Task: estimate the DFT-PBEsol result for perovskite KMgF$_{3}$.
Answer: length of lattice vector a 3.985 angstrom, crystal density 3.160 g/cm3, avg. NN distance r$_{NN}$ 2.157 angstrom, shortest K–neighbor distance in the first coordination shell 2.818 angstrom and longest K bond length in the first coordination shell 2.818 angstrom
In the lab, it shows a = 3.973 Å (perovskite, cubic or pseudocubic perovskite cell) and a density of 3.2 g/cm³.

Task: estimate the DFT-PBEsol result for lithium barium arsenide (LiBaAs) [No. 187].
Answer: calculated minimum direct band gap 0.527 eV